Simulation summary

A C atom (in C5H3F6O2; bonded to H, O and 2 C) of reacted hexafluoroacetylacetone (enol) (turned into C5H3F6O2 (with H from the slab, on Si)) on Si(111) with a full monolayer of H, one bound to each top Si atom (adsorbate coverage of 0.87 per nm²) was studied in r2SCAN on r2SCAN+rVV10 geometries (remark: other products may be lower), where its ground-state partial charge on C from Bader analysis equals 0.54 e, its Bader charge of C with the core hole (hole charge included) equals -0.55 e and its adsorbate Bader electron gain in the core-hole state (overstates charge transfer) equals 0.16.

Tetrakis(tert-butoxo)hafnium adsorbed on a full inhibitor layer of acetic acid (bound by AcOH + OH* → C2H3O2* + H2O; 6.7 per nm²) on amorphous HfO2 surface with an OH density of 6.7 nm⁻² (1.19 nm² of surface per supercell) was studied in ωB97M-V//r2SCAN+rVV10 (remark: not checked against measurements; crowded by its periodic images; one patch of a glass that a learned potential made), where its energy change on adsorption of the intact molecule (negative if bound) equals -1.47 eV.

a free-standing (110) film of 4 cation layers cut from rutile (P42/mnm) GeO2 (2×1 cell, with 2 × (O replaced by 2 F) on each face per 36 Å² cell) was studied in one-shot HSE06 on r2SCAN+rVV10 orbitals and geometries (remark: this method missed its lab check; the k-mesh can miss a band edge), where its E_vac − E_VBM(bulk) averaged over both surfaces equals 10.57 eV.

wurtzite AlN with 16.7% Ca and 16.7% Ti on the cation sublattice ((0001) film, in-plane biaxial strain 0%, a single quasi-random Al32Ca8Ti8N48 configuration) was studied in DFT-PBEsol (remark: the same calculation in r2SCAN+rVV10 missed its lab check), where its ordinary component of the high-frequency dielectric tensor, E ⊥ c equals 5.66 and its electronic dielectric constant along [0001] equals 5.90.

the reaction cyclo[C(CH)CCHCHCH]* → cyclo[C(CH)CCCHCH]* + H* on Si-terminated IrSi(011) (axes b < a < c) was studied in r2SCAN+rVV10//rev-vdW-DF2 (remark: not checked against measurements), where its energy change of the surface reaction, each species adsorbed on its own equals 0.08 eV.

Within transition-state theory on HSE06-D3(BJ)//r2SCAN+rVV10, the reaction O-H* + Ir(acac)3 → O-Ir(acac)2* + Hacac (Ir(acac)3 = tris(acetylacetonato)iridium) at a full inhibitor layer of (dimethylamino)trimethylsilane (bound by SiMe3(NMe2) + H* → SiC3H9* + C2H7N; 2.8 per nm²) on amorphous SiO2 surface with an OH density of 4.1 nm⁻² (A = 1.45 nm², P = 10 Pa) (remark: not checked against measurements; crowded by its periodic images; from a constrained structure, not a true saddle; one patch of a glass that a learned potential made; the final products' energy is unknown; the slab has a lower form; with estimated vibrations) is found to have a log₁₀ of the net reaction rate per surface site (s⁻¹) at 150 °C, side reactions ignored of -53.3, a log₁₀ of the net reaction rate per surface site (s⁻¹) at 250 °C, side reactions ignored of -44.0 and a log₁₀ of the net reaction rate per surface site (s⁻¹) at 350 °C, side reactions ignored of -37.7.

Within harmonic transition-state theory on r2SCAN+rVV10//rev-vdW-DF2, *SiI3N(C(CH3)(NCH3))(CH3) → *SiI2N(C(CH3)(NCH3))(CH3) + *I on δ-Ni2Si(100) (Ni-term., b < a < c) (remark: the same calculation in rev-vdW-DF2 missed its lab check on barriers) is found to have a log₁₀(k_−1/s⁻¹), reverse step, per site with θ = 1 for each reacting adsorbate, T = 300 °C of -9.5 and a log10 of the reaction probability per incident gas molecule at 300 °C of 0.0.

aqueous [Sn(C2H6O7P2)(H2O)3] (roughly square pyramidal, singlet, ligand bound by 2 phosphoryl O, protonated at alcohol O and phosphoryl O ×2; ligand, in any protonation state: 1-hydroxyethane-1,1-diphosphonate) was studied in ωB97M-V/SMD//B3LYP-D4 with no outer waters, where its highest occupied orbital eigenvalue ε_H equals -9.764 eV, its ε_LUMO (orbital may be diffuse) equals 0.684 eV, its solvation energy ΔE_solv in implicit solvent equals -225.7 kJ/mol and its total dipole moment equals 20.94 D.

the gas-phase reaction CoCp(CO) + SiF(OH)(OSiH3)2 → CoH(OSiF(OSiH3)2)Cp(CO) (second reactant: a molecular model of a silanol beside a fluoride; surface modeled: silica) was studied in ωB97X-D3(BJ), where its Co Hirshfeld charge (first reactant) equals 0.15 e, its R_H–O (reacting bond in reactant 2) equals 0.96 Å and its MBO(H–O) for the reacting bond in the second reactant equals 0.93.

Within PBEsol on r2SCAN geometries, interstitially incorporated Cu in amorphous Nb2O5 (charge q = +1, average of all cells) (remark: not checked against measurements; a learned potential made the glass) is found to have a migration barrier over 10 Å from the lowest-energy site of 0.68 eV.

Within LAK on r2SCAN geometries, an O atom (bonded to 1 In and 2 Ga at 1.85 to 2.23 Å) (the lower in coupling of 2 such) in amorphous 1:2:1 indium-gallium-zinc oxide (quenched structure 1, no defects) (remark: such values missed their lab check; a learned potential made the glass) is found to have an oxygen-17 quadrupolar coupling C_Q of 4.20 MHz.

Co/Si-terminated CoSi(100) with adsorbed SiH2F2 was studied in RPBE//rev-vdW-DF2 (remark: the same calculation in rev-vdW-DF2 missed its lab check; some starts fell apart, so it may be short-lived), where its adsorption energy E_ads (negative = bound) equals -0.66 eV and its formation energy taking HF(g), SiH4(g) and H2(g) as reference states equals -2.88 eV.

Within HISS, interstitial oxygen in amorphous indium zinc oxide (In:Zn = 2:1) (site that forms a peroxide in charge state 0, with O–In bond lengths of 2.20 and 2.26 Å for one O and 2.18, 2.26 and 2.31 Å for the other) (remark: a learned potential made the glass; not checked against measurements, and a related check on crystals missed; one site in one model) is found to have a (0/2−) CTL below the CBM of 0.67 eV and a (0/2−) CTL above the VBM of 2.02 eV.

Cl abstraction from Cp2ScCl* by AlH(CH3)2* yielding Cp2Sc* and AlH(CH3)2Cl* on the Al/Sc termination of Al3Sc(111) was studied in harmonic transition-state theory on rev-vdW-DF2 (remark: this method missed its lab check on barriers; the path may rise further; only an estimate, as no saddle converged; further bonds break past the saddle), where its base-10 logarithm of the per-site forward rate constant in s⁻¹ at 200 °C and unit coverages equals 6.0, its base-10 logarithm of the per-site forward rate constant in s⁻¹ at 300 °C and unit coverages equals 7.2, its base-10 logarithm of the per-site forward rate constant in s⁻¹ at 400 °C and unit coverages equals 8.0 and its log₁₀(k_−1/s⁻¹), reverse step, per site with θ = 1 for each reacting adsorbate, T = 300 °C equals 8.0.

A C atom (in C6H18HfN3; bonded to 3 H and N; C-N 1.44 Å) of the adsorbed product of the step Hf(NMe2)4 → Hf(NMe2)3* + NMe2* on bare Ru(0001) (coverage 0.99 per nm²) was studied in RPBE ΔSCF on r2SCAN+rVV10 geometries (remark: not checked against measurements; the product may have lower forms; the hole is probably overscreened in this small cell; a charge-transfer final state, so the main line may lie higher), where its binding-energy shift ΔE_B of the C 1s level from that of C bound to 3 H and N in gaseous Hf[N(CH3)2]4 after addition of the adsorbate-free surface's work function φ equals -0.35 eV.

Within ωB97M-V/SMD//B3LYP-D4, the second intermediate in the aqueous cleavage of the Si-Si bond of SiH3-SiH3 (a cluster model of silicon) by OH⁻ with N(CH3)4⁺ (3 further explicit waters, etchant at 1 mol/L, its parts already together, associative path; at this point: with the bond broken and a new group on the center) is found to have a Wiberg index of the scissile Si–Si bond to the leaving group of 0.03, an IAO atomic charge at the Si centre of 1.00 e, an IAO charge q(Si) of the leaving atom of -0.25 e and a WBI(Si–O, new bond) of 0.74.